Calculated properties

compound	system	functional	result
adsorbate-free buckled-dimer Si(100)-p(2×2) surface	recoil ejection of Si from the surface, kick 25° from the outward normal at a random open azimuth to the Si atom, which has 3 Si-Si bonds to the surface and is outermost, 1.18 nm² cell at 0 K, one trajectory after a recoil of 9.555 eV	r2SCAN molecular dynamics	pull-back force on Si at 79.77 fs 0.94 eV/Å; pull-back force on Si at 104.48 fs 0.43 eV/Å
clean Si₀.₅Ge₀.₅(100) p(2x2) slab with tilted dimers	recoil ejection of Si from the surface, Si atom 0.88 Å below the topmost atom, with 3 Si-Ge bonds to the surface, 6.391 eV recoil along the outward surface normal, 1.22 nm² cell, 0 K, single trajectory	r2SCAN molecular dynamics	pull-back force on Si at 85.05 fs 0.63 eV/Å; pull-back force on Si at 112.87 fs 0.36 eV/Å; pull-back force on Si at 148.64 fs 0.26 eV/Å